DFT results

Compound & System & Functional & Remark & Result \\
\hline
Si3Ge (P-4m2) with Bi on 1.56% of the Ge sites (1.9×10²⁰ cm⁻³) & ordered alloy, periodic array of neutral dopants, at the undoped r2SCAN lattice, no spin-orbit coupling & LAK on r²SCAN geometries & not checked against measurements; the sampled k-points may miss some valleys & ε$_{F}$ − ε$_{c}$ 0.209 eV \\
cubic ZnS (F-43m) with Al on 3.12% of the Zn sites (8.0×10²⁰ cm⁻³) & periodic array of neutral dopants, at the undoped r2SCAN lattice, no spin-orbit coupling & r2SCAN & not checked against measurements; the sampled k-points may miss some valleys & Fermi energy measured from the bottom of the conduction band in the dopant-free host with as many added electrons and a uniform neutralizing background 1.013 eV \\
crystalline InGaZnO$_{4}$ (R3m) at a substitutional Ce doping level of 1.4×10²¹/cm³ (Zn-site fraction 11.1%) & crystalline, Ga and Zn in distinct layers, ordered neutral dopants, lattice constants fixed at pristine r2SCAN values, SOC neglected & TASK on r²SCAN geometries & not checked against measurements & Fermi energy measured from the bottom of the conduction band in the dopant-free host with as many added electrons and a uniform neutralizing background 1.261 eV \\
F-43m ZnTe host with bromine incorporated at 3.12% of the tellurium lattice positions (5.6×10²⁰ cm⁻³) & neutral dopants in a periodic supercell, lattice constants fixed at the undoped r2SCAN+rVV10 values, without SOC & r2SCAN & not checked against measurements; the Fermi level is uncertain; the sampled k-points may miss some valleys & ε$_{F}$ − ε$_{c}$ 0.717 eV \\